{"compound": "Ti₂LaCsS₆", "space_group": "P-6m2, hexagonal", "system": "under an applied pressure of 3 GPa", "method": "r2SCAN meta-GGA", "average DOS within approximately ±0.2 eV of the Fermi level [states/eV per atom]": 0.229}
{"compound": "CdPb₂H₆", "space_group": "I4/mmm, tetragonal", "method": "r2SCAN meta-GGA", "E_form [eV/atom]": 0.4}